First-principles data

Crystal	Space group	Method	Average volume per atom [Å3/atom]
Cu3InSn3Bi	Pmm2	SevenNet-0 (machine-learned potential)	23.2